DFT results

Formula  Space group  Case  Theory  Remark  Result
Ba3Bi4O12  Im-3, No. 204  neutral O self-interstitial, 38-atom simulation cell  r²SCAN  -  DOS within ~0.4 eV of E_F 0.082 states/eV per atom
Al2CNb3  P4_132, No. 213  substitutional Tl impurity at the Al site, sublattice concentration 1/8  r²SCAN  -  substitution energy E_sub 1.7 eV
SbS2  C2/m  sheet, 1 layer  HLE16  -  electron affinity (EA) 4.9 eV
Al3As5In4P2  Cm, No. 8  substitutional Sn impurity at the As site (site 1 of 5), sublattice concentration 1/15  MACE-MPA-0 (machine-learned potential)  -  substitution energy E_sub 1.1 eV
BCsH4  F-43m, No. 216  (001) surface plane, 10.8-Å-thick slab  r²SCAN+D3(BJ)  -  surface energy σ 0.1 J/m^2
F6Fr2LuRb  Fm-3m, No. 225  (110) surface plane, 10.2-Å-thick slab  HISS  -  ionization energy 9.2 eV
CoPtNi2Al2  P4mm  (110) surface, 4.0 Å film  SOGGA  doubtful: it includes the strain energy of another functional's geometry  surface energy σ 2.1 J/m^2
Ga5InSb6  R3, No. 146  neutral Ga self-interstitial, vs. pure elements, 24 atoms/cell  optB88-vdW  doubtful: it includes the strain energy of another functional's geometry  formation energy 1.5 eV
HgS2Zn  Pna2_1, No. 33  (010) surface plane, 11.9-Å-thick slab  PET-OMAD-S (machine-learned potential)  -  surface energy σ 0.3 J/m^2
UFe8Al4  C2/m  Ge substituting for Al, 1 in 8  GGA-PBEsol  doubtful  DOS within ~0.4 eV of E_F 1.094 states/eV per atom; spin polarization P close to the Fermi level -21.05 %; net spin magnetic moment per cell 21.82 μB; largest on-site spin moment 1.758 μB
AuZn4Zr  P6/mmm, No. 191  neutral Zr vacancy, vs. pure elements, 36 atoms/cell  r²SCAN  -  formation energy 2.2 eV
Rh3Ge2  P-3m1  Al substituting for Ge, 1 in 12  HISS  doubtful  DOS within ~0.4 eV of E_F 0.239 states/eV per atom